DFT results

Task: estimate the vdW-DF3-opt2 result for Ba3Ca (P-6m2, #187).
Answer: electronic DOS in a window of about ±0.2 eV centered on the Fermi energy 1.605 states/eV per atom and average band velocity magnitude at E_F 1.828 10⁵ m/s

Q: What does DFT-LDA give for MgHfAs2 (R3m) (remark: doubtful: it includes the strain energy of another functional's geometry)?
A: The formation energy from the elements is -0.73 eV atom⁻¹.